Simulation summary

- Ti(C₆H₆)₂ coadsorbed with a pre-existing C₆H₆ adlayer (1.7 per nm²) on Si-terminated C54-TiSi₂(111), in-plane cell area 1.82 nm²: r2SCAN+rVV10//rev-vdW-DF2 (remark: the same calculation in rev-vdW-DF2 missed its lab check on clean surfaces) adsorption energy (negative if bound) -1.22 eV
- pyridine adsorbed on InP(100)-(2×2), ending in P dimers with one H each, adsorbed without dissociation, 0.72/nm²: rev-vdW-DF2//r2SCAN+rVV10 (remark: not checked against measurements) adsorption energy (negative if bound) -0.61 eV
- SiCl₄ adsorbed on Ni/Si-terminated NiSi(111) precovered with 1.9 (EtCp) per nm², in-plane cell area 1.54 nm²: r2SCAN+rVV10//rev-vdW-DF2 (remark: the same calculation in rev-vdW-DF2 missed its lab check on clean surfaces) adsorption energy (negative if bound) -0.47 eV
- Sn(NMe2)4 adsorbed on hydroxylated bixbyite In2O3(111), with 3.4 bridging OH per nm², adsorbed without dissociation, 0.56/nm²: HSE06-D3//r2SCAN+rVV10 (remark: not checked against measurements; a bond of the surface opens) adsorption energy (negative if bound) -2.13 eV